Simulation summary

Compound  Case  Method  Remark  XPS chemical shift of Al 2p3/2 from the substrate component [eV]
Al2O3(0001) (α phase, clean surface)  surface Al atom (bonded to 3 O, and to C of the adsorbate; 0.4 Å above the adsorbate-free surface's top heavy atom) beside intact adsorbed AlMeCl2, θ = 0.73 nm⁻²  PBEsol ΔSCF on r2SCAN+rVV10 geometries  its lab check passed, but had no case like this  0.44